First-principles data

r2SCAN gives CsRbMnHgF6 in I-4m2 a magnetic moment of 0.30 μB/atom.
r²SCAN+D3(BJ) predicts that rock-salt GdN (biaxially strained by +0.5% in the (110) plane) has a magnetic moment of 3.50 μB/atom. Experimentally, unstrained GdN (Fm-3m) has a saturation moment per atom of 3.5 μB.
PBE+U predicts that Bi1 Co2 O6 Tl1 in P4mm has a magnetic moment of 0.00 μB/atom.
LDA predicts that Ce2 S5 Sn1 in Pbam (biaxially strained by +1% in the (100) plane) has a magnetic moment of 0.16 μB/atom.